* Co13Sn3 (Pm-3m): PBEsol D(E) averaged from about 0.4 eV below to about 0.4 eV above E<sub>F</sub> 1.530 states/eV per atom, DOS spin polarization near E<sub>F</sub> -70.29 %, largest atomic spin magnetic moment 1.839 μ_B
* orthorhombic SnCd<sub>5</sub>Se<sub>4</sub>Te<sub>2</sub> (Pmm2), on the lattice of Hg5SnSe4Te2: r2SCAN calculated bandgap 0.00 eV
* NiCu (P3m1), at 8 GPa: PBEsol cell volume per atom 10.4 A^3/atom
* monoclinic Pb<sub>3</sub>CdBi (P2<sub>1</sub>/m): PBEsol average nearest-neighbor distance at the 12-coordinate Pb site 3.471 Å